[DFT-PBEsol] CuAl₃P₂Se₂ (space group P4̄m2) (remark: without LO-TO splitting): highest optical phonon frequency at Γ = 444 cm^-1
[DFT-r2SCAN] Cs₂SCl₄IBr (space group I4mm): average volume per atom = 33.1 Å3/atom
[DFT-HSE06] Sc₂InAlN₄ (space group R3̄m), -1.5% biaxial strain parallel to (0001): calculated minimum direct energy gap = 3.222 eV
[WC] La2CuGaAl6 (space group P4mm): average volume per atom = 19.7 Å3/atom
[DFT-r2SCAN] W₃S₈O (space group Cmmm), 2 GPa: largest O–ligand distance in the first coordination shell = 2.197 Å, relative change in volume ΔV/V_0 = -2.276 %
[DFT-PBEsol] Sc5Al2N7 (space group R-3m), +0.5% biaxial strain in the (0001) plane: average volume per atom = 10.4 Å3/atom
[DFT (LDA)] K₃RbSeTe (space group R3m): ΔH_f = -1.17 eV per atom
[PET-OMat-S (machine-learned potential)] YTi₂N₃ (space group P3̄m1): ΔH_f = -1.70 eV per atom
[PET-MAD-S 1.6+D3(BJ) (machine-learned potential)] Mg₄PAsI₂ (space group P2/m): ΔH_f = -0.99 eV per atom
[MS2] HfTiWPd (space group P4mm), at the lattice parameters of HfTiNbPd: density of states within about 0.2 eV of the Fermi energy = 0.709 states/eV per atom, average electron speed at the Fermi level = 3.975 10⁵ m/s
[SevenNet-l3i5 (machine-learned potential)] VP₂ (vanadium diphosphide) (space group P6/mmm): average volume per atom = 12.3 Å3/atom
[PBEsol+DMFT] AuCrS₂ (space group R3̄m), +1% biaxial strain parallel to (101̄0): largest long-lived d-shell local moment in the paramagnetic state = 3.125 μ_B, largest instantaneous d-shell magnetic moment = 3.332 μ_B
[DFT-r2SCAN] Ga₃AlN₃Sb (space group Amm2) (remark: without LO-TO splitting): highest optical phonon frequency at Γ = 544 cm^-1
[r²SCAN+D3(BJ)] InSbSeTe2 (space group C2/m): lowest ω_opt(Γ) (< 0 if imaginary) = 39.39 cm^-1
[evGW@r²SCAN] GaAlN₂ (space group Cm): calculated electronic band gap = 4.99 eV
[DFT (LDA)] BeHgCd₂S₄ (space group R3m): ΔH_f = -0.59 eV per atom
[PET-MAD-S 1.6 (machine-learned potential)] WTeO₆ (space group R3̄): average volume per atom = 12.1 Å3/atom
[DFT-PBEsol] MgYAu₂Zn₂ (space group P3̄m1): average volume per atom = 18.4 Å3/atom
[DFT-r2SCAN] MgGd₃O (space group Pm3̄m) (remark: not the ground state): bulk modulus B = 66 GPa
[DFT-HSE06] hcp aluminum (space group P6₃/mmc), -1.6% [0001] uniaxial strain: average electron speed at the Fermi level = 16.59 10⁵ m/s, uniaxial stress (tension positive) = -1.156 GPa
[WC] Nb₂MoIn₉ (space group Fmmm): density of states within about 0.4 eV of the Fermi energy = 0.471 states/eV per atom, spin polarization ratio near the Fermi energy = 14.60 %, largest local spin magnetic moment μ_spin = 0.484 μ_B
[DFT-PBEsol] Ca₂ScS₃ (space group P3̄m1): density of states within about 0.2 eV of the Fermi energy = 0.280 states/eV per atom, polycrystalline shear modulus in the Voigt-Reuss-Hill approximation = 51.54 GPa, Young's modulus (Voigt–Reuss–Hill average) = 125.9 GPa, C11 = 139.1 GPa, C12 = 36.47 GPa, C13 = 48.75 GPa
[MACE-MPA-0 (machine-learned potential)] PdAuNiSn2 (space group P3m1), +1% biaxial strain in the (10-10) plane: average volume per atom = 19.0 Å3/atom
[DFT-PBEsol] VRuTaO6 (space group P42nm): ΔH_f = -2.17 eV per atom